Calculated properties

CsLaPbF6 (P321, #150), ordered, space group P3, 40% unlike pairs / DFT (PBEsol) / ΔE relative to the P3 ordered structure (60% unlike pairs): 7.193 meV atom⁻¹